## beta-Ga2O3 (space group C2/m), In on Ga's site next to interstitial O, charge -1, spin 1/2, on the Ga site with 6 O at a mean 2.00 Å, about C1 symmetry, nucleus: In with 7 O at 2.10 to 2.29 Å, part of the defect, 2.29 Å from the atom with the most spin
HSE06 results
remark: this charge is never the stable one
C$_{Q}$(¹¹⁵In): 133 MHz
electric field gradient asymmetry parameter: 0.86
net spin within the atom's Voronoi cell: -0.007 electrons
s-orbital spin population in the atom's PAW sphere: -0.006 electrons
p-projected spin magnetization within the atom's PAW sphere: -0.006 electrons
d-orbital spin population in the atom's PAW sphere: 0.001 electrons

## RhSi (space group Pnma), S migration by the interstitial mechanism, on the way S takes a site of Si and pushes that atom out, in the slowest direction, along [100]
r2SCAN+rVV10 + harmonic transition-state theory on rescaled r2SCAN geometries and vibrations results
remark: not checked against measurements; most of the impurity would be trapped at vacancies, so a measured diffusivity would be lower
common logarithm of the diffusion constant in m² s⁻¹ at 100 °C: -25.1
common logarithm of the diffusion constant in m² s⁻¹ at 400 °C: -16.5
common logarithm of the diffusion constant in m² s⁻¹ at 800 °C: -12.6
Arrhenius activation energy E$_{a}$ of diffusion at 400 °C: 1.42 eV
base-10 logarithm of the Arrhenius prefactor for diffusion in m²/s at 400 °C: -5.8

## a-InGaZnO (In:Ga:Zn = 2:1:1), O atom (bonded to 2 In, 1 Ga and 1 Zn at 1.89 to 2.43 Å), quenched structure 8, no defects
HSE06 on r2SCAN geometries results
remark: such values missed their lab check; a learned potential made the glass
NQCC C_Q for ¹⁷O: -2.95 MHz

## amorphous InGaZnO4, O atom (neighbours Ga at 1.84 Å (which has 4 O), Zn at 2.02 Å (4 O), In at 2.11 Å (5 O); 3.22 Å from the defect) at an O vacancy (charge +2; the missing O was bonded to 4 Zn; nearest metals Zn at 2.3 Å, Zn at 2.4 Å, Zn at 2.4 Å, Zn at 3.3 Å and Zn at 3.4 Å), 1 eV broadening, energy scale calibrated to ZnO's measured peak
LAK with a full core hole on r2SCAN geometries results
remark: not checked against measurements; a learned potential made the glass
σ$_{peak}$ (O K-edge absorption, 1st of 3 peaks): 1.51 Mb
σ$_{peak}$ (O K-edge, 2nd of 3 peaks): 0.52 Mb
O K-edge XANES peak cross-section (peak 3 of 3): 0.56 Mb

## Hf (hafnium metal) (space group P6$_{3}$/mmc, No. 194), K diffusing by the vacancy mechanism, occupying the Hf lattice site, associated with a missing Hf atom
r2SCAN results
magnetic moment of K at the transition state: 0.01 μ_B
saddle-point relaxation volume: 0.6 Å^3
minimum K-Hf distance at the transition state: 3.09 Å

## V_O with 2 added H near the m-HfO$_{2}$(001)/a-SiO$_{2}$ interface, 0.7 Å from interface 1, on the monoclinic HfO$_{2}$ side
HSE06 results
remark: one site in one model; not checked against measurements
binding energy (positive if bound) relative to 2 separate atoms of interstitial H 4.7 Å into the monoclinic HfO2 (Fermi level at mid-gap of monoclinic HfO2): 0.76 eV
binding energy (positive if bound) relative to 2 separate atoms of interstitial H 4.7 Å into the monoclinic HfO2 (Fermi level at the CBM of monoclinic HfO2): 1.14 eV

## RuAl (ruthenium monoaluminide) (space group Pm$\bar{3}$m, No. 221), interstitial C paired with Cu substituting for Ru, CsCl prototype, 108-site supercell, pair distance 2.25 Å, 4 common host neighbours, C coordinated by 2 Al and 3 Ru
RPBE on rescaled r2SCAN geometries results
remark: not checked against measurements
binding energy of the complex (positive if association is favoured): -0.331 eV

## a-InGaZnO (In:Ga:Zn = 4:1:1), In atom (with a share of the trapped electrons; neighbours O at 2.17, 2.20, 2.23 and 2.37 Å; nearest metal In at 2.81 Å; 2.63 Å from the defect) at interstitial H (charge -1; as a hydroxyl; nearest metals In at 2.6 Å, In at 2.6 Å, In at 2.7 Å, Ga at 3.1 Å and In at 3.1 Å)
r2SCAN results
remark: such values missed their lab check, which had only other elements; a learned potential made the glass; metals trap two of the electrons, and in HSE06 such forms are almost never as stable as charge +1; includes a lasting rearrangement of the glass
¹¹⁵In quadrupole coupling C_Q (eQV_zz/h): -266 MHz
quadrupolar asymmetry parameter η$_{Q}$: 0.73

## fcc Ir symmetric tilt Σ5 (310)/[001] GB with In solute, one segregated atom for every 0.94 nm² of boundary
r2SCAN results
remark: only its sign was checked against measurements
Δ(2γ_int) per solute atom in the Rice-Wang model, solute in the as-cleaved position (negative = embrittling): -0.95 eV
solute-induced change in work of separation, without solute migration to a more stable surface site: -0.16 J/m²

## diffusion of the pair of substitutional Cu and a vacancy on Ta sites along the (11-22) twin boundary in WC-type TaN
RPBE results
remark: not checked against measurements; not relaxed in its magnetic state
lowest-direction migration energy relative to bulk: -0.28 eV
migration barrier in the easiest direction minus the bulk's, plus the segregation energy: -3.60 eV

## Si (elemental silicon), substitutional Au dopant next to a C interstitial defect (Au$_{Si}$–C$_{i}$), M$_{tot}$ = 0 μ_B at q = -1, M$_{tot}$ = 1 μ_B at q = -2
r2SCAN results
remark: the same atoms are lower as another defect; the spin is unsure; may be a broken-symmetry spin state; one charge would lose its carrier to a band; such values missed their lab check
emission bandwidth at 0 K for hole capture by a center of charge -2: 0.09 eV

## polar orthorhombic (Pca21) HfO2 with Nd on 6.25% of the cation sites and compensating vacancies on 1.56% of the O sites, (001) film at 0% biaxial strain, one quasi-random Hf30Nd2O63 cell, uniform polarization reversal with the polar and spacer layers swapping roles
r2SCAN+rVV10 results
remark: 4f levels left out
cell volume per cation at the saddle point: 34.03 Å^3
calculated energy gap (at the transition state): 3.8 eV